Relaxed structures from a DFT study of Ti on Hf's site next to a vacancy of O in HfSiO4 (I41/amd)

They can include metastable forms, forms that only their symmetry keeps from distorting, and reference structures, such as a clean host or a free molecule. Many lattices were held, and may come from another functional. Learned potentials proposed many of the starting structures, and made any amorphous part.

A supercell with the defect (29 Hf, 119 O, 30 Si and 1 Ti atoms, charge -2, net moment 2 μB), relaxed in HSE06:
179
Lattice="9.8718 3.2906 8.9562 3.2906 -9.8718 -8.9562 -3.2906 9.8718 -8.9562" pbc="T T T"
O -0.075 0.459 -16.794
Si -0.012 1.624 -15.688
O 1.324 -1.648 -15.053
O 1.205 1.616 -14.594
Hf 3.295 1.628 -14.181
O 3.347 -0.411 -13.74
O 0.008 3.72 -13.104
Si 3.301 -1.647 -12.696
Hf 0.002 1.632 -12.696
O 2.073 -4.943 -12.277
O 2.081 1.643 -12.268
O 4.509 1.663 -12.272
O 2.073 -1.645 -11.623
O 4.499 -1.644 -11.586
Si 3.286 -4.953 -11.193
Si 3.303 1.646 -11.193
Hf -0.009 4.94 -11.195
O 0.011 0.43 -10.783
O 6.623 0.443 -10.771
O 0.012 2.857 -10.784
O 6.627 2.85 -10.77
O 3.286 -6.157 -10.103
O 3.285 -3.729 -10.12
O 3.308 0.432 -10.111
O 3.304 2.858 -10.108
Hf 3.285 -8.272 -9.681
Hf 3.293 -1.651 -9.711
Si 0.023 1.645 -9.702
Hf 3.294 4.937 -9.701
Si 6.837 1.646 -9.592
O 1.218 -1.646 -9.297
O 5.36 -1.643 -9.279
O -1.207 4.93 -9.297
O 1.218 4.934 -9.291
O 5.36 4.929 -9.283
O 5.369 -4.93 -8.622
O 1.24 1.644 -8.625
O 5.456 1.646 -8.617
O -1.2 8.226 -8.581
Ti 9.42 1.646 -8.382
Hf 3.287 -4.95 -8.214
Si 6.58 -1.645 -8.207
Hf 3.357 1.643 -8.221
Si 0.001 4.934 -8.212
Si 6.579 4.935 -8.209
O 3.304 -6.991 -7.772
O 3.29 -2.861 -7.803
O 3.302 -0.432 -7.8
O 3.302 3.719 -7.796
O 3.291 6.144 -7.797
O 6.579 -2.861 -7.125
O 6.593 -0.439 -7.118
O -0.001 3.714 -7.138
O 6.594 3.729 -7.119
O 0.018 6.132 -7.119
O 6.574 6.151 -7.13
Hf -0.087 8.227 -6.759
Hf 6.582 -4.937 -6.716
Si 3.296 -1.648 -6.721
Hf 0.015 1.647 -6.721
Hf 6.595 1.645 -6.712
Si 3.293 4.933 -6.714
O 2.073 -4.932 -6.306
O 4.505 -4.925 -6.305
O 2.087 1.647 -6.309
O 4.509 1.645 -6.307
O 8.624 1.644 -6.31
O 2.065 8.231 -6.327
O 4.495 8.232 -6.297
O 8.654 -1.657 -5.628
O 2.08 -1.646 -5.646
O 4.508 -1.649 -5.638
O 2.081 4.921 -5.634
O 4.507 4.94 -5.634
O 8.656 4.948 -5.627
Si 9.858 1.643 -5.25
Si 3.289 -4.938 -5.227
Hf 6.585 -1.644 -5.218
Si 3.295 1.648 -5.226
Hf -0.005 4.949 -5.229
Hf 6.588 4.937 -5.22
Si 3.262 8.232 -5.231
O 6.575 -6.151 -4.814
O 6.583 -3.725 -4.809
O 0.008 0.44 -4.819
O 6.569 0.427 -4.794
O 0.002 2.863 -4.825
O 6.569 2.867 -4.794
O 0.058 6.988 -4.782
O 6.58 7.012 -4.821
O 9.87 -3.722 -4.151
O 3.269 7.015 -4.151
O 3.292 -3.724 -4.146
O 3.296 0.432 -4.148
O 9.806 0.433 -4.133
O 3.301 2.862 -4.145
O 9.806 2.854 -4.134
O 3.273 9.444 -4.143
Si 6.582 -4.941 -3.73
Hf 3.283 -1.646 -3.723
Hf 9.866 -1.641 -3.739
Si 6.571 1.647 -3.724
Si 0.001 1.655 -3.734
Hf 3.286 4.945 -3.727
Si 6.578 8.223 -3.731
O 5.365 -1.65 -3.315
O 1.215 -1.646 -3.347
O 7.789 -1.649 -3.318
O 1.214 4.911 -3.313
O 5.368 4.95 -3.314
O 7.795 4.949 -3.313
O 1.223 1.664 -2.666
O 5.356 8.199 -2.667
O 7.803 8.211 -2.667
O 5.368 -4.937 -2.65
O 7.795 -4.944 -2.649
O 5.357 1.645 -2.643
O 7.776 1.65 -2.633
Hf 9.862 1.643 -2.262
Hf 9.882 -4.965 -2.235
Si 6.578 -1.646 -2.234
Hf 3.28 1.639 -2.236
Si 6.582 4.953 -2.231
Hf 3.293 8.26 -2.234
O 3.276 -2.856 -1.835
O 9.857 -2.861 -1.831
O 3.274 -0.436 -1.835
O 9.869 -0.432 -1.824
O 3.298 3.725 -1.825
O 3.282 6.153 -1.832
O 6.553 10.258 -1.262
O 6.59 -2.864 -1.16
O 6.587 -0.428 -1.16
O 6.581 3.729 -1.159
O 6.586 6.158 -1.145
Si 9.862 -1.652 -0.748
Si 3.253 -1.646 -0.726
Hf 6.577 1.649 -0.741
Si 3.292 4.943 -0.748
Hf 6.576 8.273 -0.724
O 11.071 -4.909 -0.344
O 4.502 1.648 -0.333
O 8.659 1.648 -0.336
O 2.081 1.653 -0.338
O 4.489 8.201 -0.344
O 4.531 -1.646 0.289
O 8.651 -1.646 0.338
O 11.077 -1.649 0.334
O 4.505 4.942 0.335
O 8.676 4.93 0.333
Si 3.287 1.648 0.748
Si 9.876 1.645 0.739
Hf 6.59 4.949 0.745
Hf 6.553 -1.641 0.755
O 6.504 9.413 1.117
O 6.578 0.441 1.156
O 6.579 2.864 1.155
O 6.595 6.991 1.183
O 3.305 0.449 1.838
O 9.873 0.431 1.82
O 3.284 2.869 1.822
O 9.881 2.859 1.82
Hf 9.86 -1.645 2.239
Si 6.577 1.653 2.244
Si 6.566 8.248 2.223
O 5.368 4.927 2.653
O 7.801 4.924 2.651
O 7.8 1.648 3.307
O 5.366 1.662 3.323
O 7.785 8.255 3.314
Hf 9.868 1.647 3.728
Si 6.585 4.933 3.732
O 9.871 -0.437 4.137
O 6.583 3.721 4.816
Hf 6.589 1.647 5.274
O 8.669 1.646 5.588
O 8.652 4.965 6.288
Si 9.868 1.646 6.696
O 9.844 2.905 7.694
